DFT results

Formula; Space group; Case; Theory; Remark; Result
GaAs (gallium arsenide); F-43m, No. 216; Ga-core undissociated 60° dislocation with Ge on the As site,, Burgers vector 1/2⟨110⟩, line along ⟨110⟩, glide plane (111), core structure: glide set, with a 5/7 ring and a single period, one defect per 16.0 Å of line; r²SCAN; -; "distance from Ge to its nearest atom (in the bulk, charge -1) 2.40 Å; Löwdin charge of Ge (in the bulk, charge -1) -0.16 e"
single interstitial Ge atom in a-Si4O5N2; -; q = 0, ensemble mean over amorphous models, lowest-energy site in each; r²SCAN; "this method missed its lab check; a learned potential made the glass"; distance from Ge to its nearest atom 1.88 Å
GaN (gallium nitride); P6_3mc, No. 186; germanium on the gallium site at the undissociated basal-plane screw dislocation, Burgers vector 1/3⟨11-20⟩, line along ⟨11-20⟩, core structure: shuffle set, in the middle of a six-membered ring, one defect per 12.7 Å of line; r²SCAN; -; "distance from Ge to its nearest atom (in the bulk, charge +1) 1.88 Å; Löwdin charge of Ge (in the bulk, charge +1) 1.26 e"
Si (silicon); Fd-3m, No. 227; germanium interstitial at the 30° Shockley partial, Burgers vector 1/6⟨112⟩, line along ⟨110⟩, glide plane (111), core structure: glide set, with its core atoms paired along the line, one defect per 15.4 Å of line; r²SCAN; -; "distance from Ge to its nearest atom (at the core, charge 0) 2.55 Å; Löwdin charge of Ge (at the core, charge 0) -0.07 e; distance of its best site from the core's centre (charge 0) 0.9 Å; excess Voronoi volume of its best site in the clean core (charge 0) 3.7 %"